Computed values

CuBO2 [I-42d, No. 122], temperature: 300 by r²SCAN+U -> maximum directional κL at 300 K from the r2SCAN+U phonon Boltzmann transport equation 11.10 W/m·K, r2SCAN+U BTE mean phonon thermal conductivity at 300 K neglecting phonon-isotope scattering 10.61 W/m·K, four-phonon contribution to the total scattering rate of heat-carrying phonons at 300 K (BTE, r2SCAN+U) 21.0 %, Λ50 (r2SCAN+U phonon BTE, 300 K) 97.5 nm, κph,a (300 K, r2SCAN+U BTE) 10.20 W/m·K, r2SCAN+U phonon thermal conductivity in the b direction at 300 K from the Boltzmann transport equation 10.20 W/m·K
hexagonal GeSb2Te4, temperature: 600, bands: hse06, carriers: holes, doping: 19 by perturbation theory (r²SCAN) -> high-frequency dielectric constant ε∞ used in the AMSET calculation 42.5
orpiment (As2S3), temperature: 600, bands: hse06, doping: 21 by r²SCAN's bands fitted to HSE06's (with spin-orbit coupling) -> signed HSE06+SOC energy gap of the underlying bands (negative = overlap) 2.71 eV
ZnGeAs2 [P-4m2, No. 115] by HSE06 with spin-orbit coupling -> k-space distance between the Weyl points nearest EF (HSE06) 0.00 Å⁻¹, log10 of the conduction electron concentration in cm⁻³ at 300 K (HSE06) 17.5
α-Zr5Si4, (110) face by r2SCAN meta-GGA -> E_surf 1.94 J m⁻²
BaSrAlSbO6 [F-43m, No. 216] by r2SCAN meta-GGA -> magnetic moment per atom 0.00 μB per atom
Y4Ni3ZrO14 [R-3m] by r²SCAN+U -> bulk modulus K 201 GPa
CdIn2TiO6 [R3, No. 146], (0001) face by r2SCAN meta-GGA (remark: may be polar) -> E_surf 1.38 J m⁻²